## non-crystalline Si$_{3}$N$_{4}$ functionalized with NH$_{2}$ at 4.3 groups/nm² and NH at 4.3 groups/nm², C atom (in CO; bonded to O, and to N and Si of the surface) of reacted CO (inserted into a surface Si-N bond), coverage 0.86 × 10¹⁴ cm⁻²
r2SCAN ΔSCF on r2SCAN+rVV10 geometries results
remark: its lab check passed, but had no case like this; one small patch, and a learned potential made the glass; the surface is metastable, as it has a lower form; other products may be lower; less sure, as electrons probably drifted into a level that the hole pulls down
carbon 1s ionisation energy referred to the adsorbate-free surface's vacuum level after calibration against a single measured line: 290.54 eV

## aqueous cleavage of the Si-Si bond of Si(OH)-Si under the dimer of a nine-atom cage cut from Si(100) and capped with H (a cluster model of silicon) by HF, 3 additional explicit water molecules, 1 M etchant, associative mechanism
ωB97M-V/C-PCM//B3LYP-D4 results
remark: this method missed its lab check
largest free energy barrier at 25 °C measured from the reactants or any preceding minimum: 85.7 kJ/mol
log₁₀(k$_{TST}$/s⁻¹) per bond (25 °C, [etchant] = 1 M): -2.2

## B-doped wurtzite Al$_{0.67}$Sc$_{0.33}$N with B on 8.33% of cation sites, (0001) film, in-plane biaxial strain +2%, a single quasi-random Al$_{28}$Sc$_{16}$B$_{4}$N$_{48}$ configuration
r2SCAN results
remark: not checked against measurements
clamped static relative permittivity perpendicular to the c axis: 10.44
clamped static relative permittivity along the c axis: 17.91

## Si-terminated C49-TiSi$_{2}$(021) slab (cell edges a < c < b) with adsorbed SiH$_{3}$CH$_{3}$
detailed balance with unit sticking on r2SCAN+rVV10//rev-vdW-DF2 results
remark: the same calculation in rev-vdW-DF2 missed its lab check on binding energies
log10 k$_{des}$ (s⁻¹) at 200 °C: 12.5
log10 k$_{des}$ (s⁻¹) at 300 °C: 13.0
log10 k$_{des}$ (s⁻¹) at 400 °C: 13.2

## the aqueous oxidation of the Ge-Si bond of GeH2(SiH3)-SiH3 (a cluster model of SiGe) by H2O2 with F⁻, 3 further explicit waters, etchant at 1 mol/L, its parts already together, multistep oxidation
ωB97M-V/SMD//B3LYP-D4 results
remark: this method missed its lab check
electronic energy of the fourth transition state relative to the separated reactants (Ge-O forms, O-O breaks and H transfer): 58.1 kJ/mol
electronic energy of the product complex relative to the isolated reactants: -444.8 kJ/mol

## decomposition of adsorbed SiCl$_{2}$OC(CH$_{3}$)(CHC(CH$_{3}$)(O)) to adsorbed acetylacetonate and adsorbed SiCl$_{2}$ on the silicon-terminated (011) surface of PtSi (indexed with b < a < c), acac: acetylacetonate
rev-vdW-DF2 results
remark: not checked against measurements
ΔE$_{r}$ (each adsorbed species calculated separately): 0.80 eV

## GaN (space group P6$_{3}$mc, No. 186), substitutional Ni on the Ga site at a pure-screw threading dislocation (b = c), Burgers vector b = [0001], ξ ∥ [0001], most stable core structure found, defect spacing of 10.4 Å along the dislocation line
HSE06 on r2SCAN geometries results
remark: the same calculation in r2SCAN missed its lab check in Si
E$_{b}$ to the dislocation (q = 0, E$_{b}$ > 0 attractive): 2.45 eV
E$_{b}$ to the dislocation (q = -1, E$_{b}$ > 0 attractive): 1.49 eV

## amorphous InGaZnO4 of low density (5.53 g/cm³), O atom (bonded to 1 Ga and 2 Zn; to 1 Ga and 3 Zn without the defect; 3.59 Å from the defect) at interstitial H (charge -1; as H on metal; nearest metals Zn at 1.6 Å, Zn at 1.7 Å, In at 2.3 Å, Ga at 3.3 Å and Zn at 3.5 Å)
r2SCAN results
remark: such values missed their lab check; a learned potential made the glass; usually not the lowest form at this charge
¹⁷O quadrupole coupling C_Q (eQV_zz/h): 3.71 MHz
quadrupolar asymmetry: 0.75

## AlFI2 adsorbed on Al-terminated Al3Ta(110)
rev-vdW-DF2 results
minimum adsorbate–surface Al–Ta distance: 2.69 Å
shortest adsorbate-surface Al-Al bond length: 2.77 Å
minimum adsorbate–surface F–Al distance: 1.90 Å
minimum adsorbate–surface I–Al distance: 2.91 Å
adsorbate Al–F bond length: 1.85 Å
d$_{max}$(Al-I) within the adsorbate: 2.67 Å

## isolated system of one neutral fluorine atom and one neutral chlorine atom, lowest electronic state found, head-on collision, vs. center-of-mass energy
scalar-relativistic PBE0 results
remark: not checked against measurements
internuclear separation at closest approach for E = 1 eV: 1.273 Å
internuclear separation at closest approach for E = 3 eV: 1.216 Å
internuclear separation at closest approach for E = 10 eV: 1.098 Å
internuclear separation at closest approach for E = 30 eV: 0.943 Å
internuclear separation at closest approach for E = 100 eV: 0.749 Å
internuclear separation at closest approach for E = 300 eV: 0.562 Å

## clean Mo(110), benzotriazole adsorbed, cell footprint 1.12 nm²
rev-vdW-DF2//r2SCAN+rVV10 results
remark: this method missed its lab check on desorption
adsorption energy for molecular (undissociated) adsorption, negative if favourable: -3.72 eV

## reaction Al(C2H5)3* → Al(C2H5)2* + C2H5* on Al-terminated RuAl(100) precovered with 4.7 C2H5 per nm², 1.07 nm² of surface per periodic cell
harmonic transition-state theory on r2SCAN+rVV10//rev-vdW-DF2 results
remark: the same calculation in rev-vdW-DF2 missed its lab check on clean surfaces' barriers; the barrier may be too high, as the path starts above the reactants' lowest state; the layer rearranges into a higher form than its reference, and a lower one may exist; may be too fast, as any rise to the separated fragments isn't counted
log₁₀ of the forward rate constant k$_{f}$ (s⁻¹) at 200 °C: -7.7
log₁₀ of the forward rate constant k$_{f}$ (s⁻¹) at 300 °C: -4.7
log₁₀ of the forward rate constant k$_{f}$ (s⁻¹) at 400 °C: -2.6
log10(s$_{r}$) at 300 °C, with s$_{r}$ the reactive sticking coefficient without blocking by the layer: -16.6

## α-cristobalite SiO$_{2}$(101) with 4.9 Q3 silanols per nm², etch step (*O)SiF3 + H2O(g) → *OH + SiF3(OH)(g) (H2O breaking the last Si-O back bond; once the site has reacted with 2 HF), simulation cell with a 1.63 nm² cross-section parallel to the surface
transition-state theory on ωB97M-V//r2SCAN+rVV10 with a CCSD(T) cluster correction results
remark: r2SCAN+rVV10 missed its lab check on barriers
log10(rate/s⁻¹) per free site, from the gas at 1 Torr and 25 °C: -13.0
log10(rate/s⁻¹) per free site, from the gas at 1 Torr and 250 °C: -6.8
log10(rate/s⁻¹) per free site, from the gas at 1 Torr and 600 °C: -3.3
lg(k/s⁻¹) at 25 °C, reactant already adsorbed: -11.0
lg(k/s⁻¹) at 250 °C, reactant already adsorbed: -0.9
lg(k/s⁻¹) at 600 °C, reactant already adsorbed: 4.5

## bare TiN(100), N,N-dimethylaniline adsorbed, 1.16 nm² cell, gas at 10 Pa
transition-state theory on rev-vdW-DF2//r2SCAN+rVV10 results
remark: not checked against measurements
log10(equilibrium coverage) of the molecularly adsorbed species at 250 °C, as a fraction of sites and with reactions neglected: -3.6

## Pt2Al3 (space group P-3m1), interstitial Pt
RPBE results
remark: not checked against measurements
effective defect formation energy in the stoichiometric compound at 300 °C: 1.37 eV

## gas-phase reaction InCl3 + H2S → InCl2(SH) + HCl
ωB97M-V//PBE0-D3(BJ) results
remark: not checked against measurements
reaction enthalpy change, ΔH$_{rxn}$ (298 K): 16.6 kJ/mol
ΔG (298 K, 1 bar): 15 kJ/mol
ΔG (500 K, 1 bar): 14 kJ/mol
ΔG (700 K, 1 bar): 12 kJ/mol